Simulation summary

| compound | symmetry | system | functional | remark | result |
|---|---|---|---|---|---|
| rhombohedral In₅GaAlAs₇ | R3m, No. 160 | - | DFT-HSE06 | - | calculated band gap 0.00 eV |
| triclinic C₆H₁₄Fe₂N₄O₄Te₂ | P1̄, No. 2 | - | r²SCAN+D3(BJ) | - | calculated band gap 1.63 eV |
| orthorhombic copper indium ditelluride | Pmn2₁, No. 31 | - | DFT-PBEsol | - | frequency of the lowest Γ-point optical mode (negative values denote imaginary frequencies) 35.44 cm^-1 |
| C14H24Si2 | C2/m | at 1 GPa | r²SCAN+D3(BJ) | doubtful | electron effective mass m* 2.06 m0 |
| rhombohedral SiSb₂Te₄ | R3m, No. 160 | R3m-type order, 10% pairs of dissimilar atoms | r²SCAN+rVV10 | - | E_f 0.01 eV atom⁻¹ |
| cubic K₂CaPbI₆ | Fm3̄m, No. 225 | lattice fixed to that of K₂CaPbBr₆ | DFT-r2SCAN | - | reciprocal of the direction-averaged inverse hole effective mass 0.842 m0; median energy of optical excitations 6.421 eV |
| monoclinic Zr₂PtNi | P2₁/m, No. 11 | - | PET-OMat-S (machine-learned potential) | without LO-TO splitting | highest Γ-point phonon frequency 200 cm^-1 |
| cubic LiNbIrTl | F4̄3m, No. 216 | lattice fixed to that of LiNbIrAl | vdW-DF-C09 | - | compression modulus 277 GPa |
| tetragonal BaRuO₄ | I4₁/a, No. 88 | - | SevenNet-0 (machine-learned potential) | not the ground state | elastic constant C44 19.12 GPa; ν_VRH 0.351; polycrystalline longitudinal sound velocity 4.035 km s⁻¹; aggregate shear-wave velocity VS 1.933 km s⁻¹; Debye temperature from elastic wave velocities 249.6 K |
| rhombohedral SbN₉ | R3̄, No. 148 | - | rev-vdW-DF2 | - | volume per atom 14.2 A^3/atom |
| hexagonal MgPbSSe | P6̄m2, No. 187 | - | SCAN | - | volume per atom 23.3 A^3/atom |
| rhombohedral BiAlO₃ | R3c, No. 161 | +1% equibiaxial strain in (101̄0) | DFT-r2SCAN | - | strain energy per atom 1.473 meV atom⁻¹; mean in-plane stress σ∥ (positive = tensile) 2.438 GPa |
| C22H4F8O2 | P-1 | at 2 GPa | PET-MAD-S 1.6+D3(BJ) (machine-learned potential) | without LO-TO splitting | highest Γ-point phonon frequency 3238 cm^-1 |
| tetragonal CeSn | I4₁/amd, No. 141 | - | DFT-HSE06 | doubtful: the run may have ended in a false, metastable or unconverged electronic or spin state | volume per atom 28.9 A^3/atom |
| cubic Cs₂InBiI₆ | Fm3̄m, No. 225 | -1.5% equibiaxial strain in (111) | PET-OMAD-S (machine-learned potential) | - | strain energy per atom -1.089 meV atom⁻¹; mean in-plane stress σ∥ (positive = tensile) -0.101 GPa |
| Bi2SO5 | P1 | at 5 GPa | DFT-HSE06 | - | lattice parameter a 4.088 Å; unit-cell edge length b 4.088 Å; lattice parameter c 6.840 Å; ρ 8.225 g/cm³; average nearest-neighbor distance ⟨dNN⟩ 1.846 Å; shortest S nearest-neighbour distance 1.499 Å |
| In2O2ClBr | Pmm2 | - | QSGW | - | calculated band gap 4.91 eV |
| cubic ZrAgF₆ | Fm3̄m, No. 225 | - | r²SCAN-L | - | volume per atom 18.7 A^3/atom |
| Co3GaAl2 | I4/mmm | I4/mmm order with 67% unlike pairs | WC | doubtful: it includes the strain energy of another functional's geometry | E_f -0.51 eV atom⁻¹ |
| orthorhombic Co₃Ni₇ | Amm2, No. 38 | +1% strain applied along the [100] axis | DFT-PBEsol | - | longest Ni bond length in the first coordination shell 2.478 Å; mean transverse normal strain -0.350 % |
| tetragonal TiTa₄Fe₅ | P4/mmm, No. 123 | +1.2% equibiaxial strain in (001) | DFT-r2SCAN | doubtful | net spin moment 0.39 μB/atom |
| Pt3Ir2Al | Cmmm | - | DFT (LDA) | - | density of electronic states g(E) within roughly 0.4 eV on either side of the Fermi level 1.009 states/eV per atom |
| monoclinic NiTeBr | C2/m, No. 12 | - | rev-vdW-DF2 | - | E_f -0.37 eV atom⁻¹ |
| cubic Ti₆In₂O | Fm3̄m, No. 225 | - | DFT-PBEsol | - | energy per atom referenced to the P3̄m1 structure 11.36 meV atom⁻¹ |